Computed values

At the r²SCAN+rVV10 level, a Cl atom (bonded to 3 Mo of the surface; one of 4 alike) of reacted WCl6 (split into Cl2W (on Mo) and 4 × Cl (on Mo)) on clean (110) surface of molybdenum (coverage 0.89 × 10¹⁴ cm⁻²) (remark: other products may be lower) shows a minimum adsorbate–substrate bond length d(Cl–Mo) of 2.49 Å, a largest Cl(adsorbate)–Mo(surface) bond distance of 2.60 Å and a height along the surface normal, measured from the adsorbate-free slab's topmost heavy atom of 1.9 Å.